Simulation summary

IrMoO₆ in R-3, #148 was studied in r2SCAN+U, by a search for non-collinear orders, where its total magnetic moment allowing for noncollinear order equals 0.00 μB per formula unit.

Within r2SCAN+U, by a search for non-collinear orders, Ba₃Fe₄O₉ in Im-3, #204 is found to have a total magnetic moment allowing for noncollinear order of 0.00 μB per formula unit.

Bi₂Mg₄MnTe₂ in P3m1, #156 was studied in r2SCAN+rVV10, by a search for non-collinear orders, where its total magnetic moment allowing for noncollinear order equals 0.00 μB per formula unit.

Within r2SCAN+U, by a search for non-collinear orders, Li₈Mn₃O₁₅Sn₄ in Cm, #8 is found to have a total magnetic moment allowing for noncollinear order of 0.00 μB per formula unit.

Within r2SCAN+U, by a search for non-collinear orders, FeMoO₄ in I4₁md, #109 is found to have a total magnetic moment allowing for noncollinear order of 0.00 μB per formula unit.

Within r2SCAN+rVV10, by a search for non-collinear orders, PdH2S4O14 in P21/c is found to have a total magnetic moment allowing for noncollinear order of 2.00 μB per formula unit.

Within r2SCAN+U, by a search for non-collinear orders, CaCu₃O₁₂SnTc₃ in Pmmn, #59 is found to have a total magnetic moment allowing for noncollinear order of 1.02 μB per formula unit.

Mn₃O₄Sr in P-43m, #215 was studied in r2SCAN+U, by a search for non-collinear orders, where its total magnetic moment allowing for noncollinear order equals 0.00 μB per formula unit.